First-principles data

C3Ti2W (No. 8), constrained to the WMo2C3 lattice
functional: PBEsol
remark: doubtful
λe-ph: 1.303
electronic MFP λe (T = 300 K): 0.997 nm

C4Ta3Zr (No. 65)
functional: PBEsol
λe-ph: 0.619
electronic MFP λe (T = 300 K): 5.593 nm

AgSr (No. 221)
functional: r²SCAN
λe-ph: 0.401
electronic MFP λe (T = 300 K): 8.662 nm

Hf2N2VZr (No. 6), constrained to the Hf2TiVN2 lattice
functional: PBEsol
λe-ph: 0.276
electronic MFP λe (T = 300 K): 6.184 nm

IrV5 (No. 65)
functional: r²SCAN
λe-ph: 0.337
electronic MFP λe (T = 300 K): 7.254 nm

CdAlB4 (Immm), on the lattice of MgAlB4
functional: PBEsol
λe-ph: 0.302
electronic MFP λe (T = 300 K): 30.06 nm

Au2GeMgSr (No. 44)
functional: r²SCAN
λe-ph: 0.570
electronic MFP λe (T = 300 K): 5.495 nm

Cu4IrTi (No. 216)
functional: r²SCAN
λe-ph: 0.388
electronic MFP λe (T = 300 K): 3.119 nm